## CrSi in P63/mmc, no spin
GGA-PBEsol results
density of states within about 0.4 eV of the Fermi level: 1.149 states/eV per atom

## Co₉NbTa₂ in No. 123, at 5 GPa
GGA-PBEsol results
density of states within about 0.4 eV of the Fermi level: 1.018 states/eV per atom

## TaFeO₂Se₂ in No. 10, -1.5% uniaxial strain along [001]
AM05 results
density of states within about 0.4 eV of the Fermi level: 0.523 states/eV per atom
largest spin moment on one atom: 3.118 μB

## V₃HfSi₈ in No. 38
GGA-PBEsol results
density of states within about 0.4 eV of the Fermi level: 0.536 states/eV per atom

## Au₄Ni₃ in No. 8, spins ferromagnetic
WC results
density of states within about 0.4 eV of the Fermi level: 1.128 states/eV per atom
spin polarisation near the Fermi level: -43.78 %
largest spin moment on one atom: 0.528 μB

## VTaS₅ in No. 10
r²SCAN results
density of states within about 0.4 eV of the Fermi level: 0.365 states/eV per atom

## ReMo₃S₆Se₂ in No. 156
PBE+D3(BJ) results
density of states within about 0.4 eV of the Fermi level: 0.249 states/eV per atom

## Nb₂HfN₃ in No. 10, at 5 GPa
WC results
density of states within about 0.4 eV of the Fermi level: 0.395 states/eV per atom

## Au₄Y₃ in No. 148, on the lattice of Y3Pd4
GGA-PBEsol results
density of states within about 0.4 eV of the Fermi level: 0.581 states/eV per atom

## WMoO₅ in No. 65
vdW-DF-cx+U results
density of states within about 0.4 eV of the Fermi level: 0.329 states/eV per atom

## NiFe₃B₄ in No. 31, +2.25% biaxial strain in the (100) plane
GGA-PBE results
density of states within about 0.4 eV of the Fermi level: 0.622 states/eV per atom
spin polarisation near the Fermi level: -45.64 %
largest spin moment on one atom: 1.266 μB

## SnMo₂ZrS₈ in No. 3
MS2 results
density of states within about 0.4 eV of the Fermi level: 0.507 states/eV per atom

## In₂Au₄Rb in No. 140, +1.6% uniaxial strain along [001], other dimensions held
r²SCAN results
density of states within about 0.4 eV of the Fermi level: 0.350 states/eV per atom
uniaxial stress, positive in tension: 2.711 GPa

## TaMo3S5Te3 in Pm, +2.4% uniaxial strain along [100]
DFT-LDA results
density of states within about 0.4 eV of the Fermi level: 0.304 states/eV per atom

## ReVMo₂S₈ in No. 25, +2.4% biaxial strain in the (010) plane
DFT-LDA results
density of states within about 0.4 eV of the Fermi level: 0.367 states/eV per atom

## BiNi₂Y₅ in No. 140
PW91 results
remark: doubtful: the average over energy may be far from the value at the Fermi level itself, and can even change the other way
density of states within about 0.4 eV of the Fermi level: 1.025 states/eV per atom

## ScBN₂ in No. 189
DFT-LDA results
remark: doubtful
density of states within about 0.4 eV of the Fermi level: 0.109 states/eV per atom

## ordered Si₃.₅Ge₀.₅C₃ in No. 160
GFN1-xTB (tight binding) results
density of states within about 0.4 eV of the Fermi level: 0.177 states/eV per atom

## Ni₄Pd₃Ge₄Si in No. 107, -1% biaxial strain in the (001) plane
r²SCAN results
density of states within about 0.4 eV of the Fermi level: 0.387 states/eV per atom
energy relative to the unstrained cell: 2.140 meV/atom
mean in-plane stress, positive in tension: -2.417 GPa

## Al₂Sc₅P₇ in No. 12, +2% biaxial strain in the (010) plane
LAK results
density of states within about 0.4 eV of the Fermi level: 0.082 states/eV per atom

## TaNb5P6 in Imm2, -1.2% biaxial strain in the (010) plane
DFT-LDA results
density of states within about 0.4 eV of the Fermi level: 0.255 states/eV per atom

## Pt₄MoTaSi₆ in No. 6, +1.6% uniaxial strain along [001]
DFT-LDA results
density of states within about 0.4 eV of the Fermi level: 0.247 states/eV per atom

## Nb₅C₆ in No. 193, on the lattice of Nb5N6
GGA-PBE results
density of states within about 0.4 eV of the Fermi level: 0.383 states/eV per atom

## Fe3SSe2 in P-6m2
WC results
density of states within about 0.4 eV of the Fermi level: 1.130 states/eV per atom
spin polarisation near the Fermi level: -40.54 %
largest spin moment on one atom: 2.527 μB

## TiZrGe in Cmcm
GGA-PBEsol results
density of states within about 0.4 eV of the Fermi level: 1.149 states/eV per atom
shear modulus (Hill average): 66.59 GPa
Young's modulus (Hill average): 171.0 GPa
highest zone-centre vibration of the computed cell: 295.0 cm⁻¹
Poisson's ratio (Hill average): 0.284
longitudinal speed of sound in a polycrystal: 5.798 km/s

## NbW₂VS₈ in No. 25, -0.8% biaxial strain in the (010) plane
r2SCAN+D3(BJ)-ATM results
density of states within about 0.4 eV of the Fermi level: 0.175 states/eV per atom
spin polarisation near the Fermi level: -31.36 %
largest spin moment on one atom: 1.018 μB

## MoReSe₄ in No. 164
vdW-DF-C09 results
density of states within about 0.4 eV of the Fermi level: 0.463 states/eV per atom

## Mo₂WZrS₈ in No. 25, -1% uniaxial strain along [100]
PBE+D3(BJ) results
remark: doubtful: the average over energy may be far from the value at the Fermi level itself, and can even change the other way
density of states within about 0.4 eV of the Fermi level: 0.298 states/eV per atom

## SnSi₅C₃Ge₃ in No. 156, +0.5% uniaxial strain along [0001]
GFN1-xTB (tight binding) results
density of states within about 0.4 eV of the Fermi level: 0.103 states/eV per atom
energy relative to the unstrained cell: 0.259 meV/atom
uniaxial stress, positive in tension: 0.914 GPa

## Pt₂V₂SSe₇ in No. 156
DFT-LDA results
density of states within about 0.4 eV of the Fermi level: 0.515 states/eV per atom
spin polarisation near the Fermi level: 68.92 %
largest spin moment on one atom: 1.471 μB

## NbW3S8 in P-6m2
rev-vdW-DF2 results
density of states within about 0.4 eV of the Fermi level: 0.192 states/eV per atom

## Si₇C₉ in No. 25, at 1 GPa
r²SCAN results
density of states within about 0.4 eV of the Fermi level: 0.050 states/eV per atom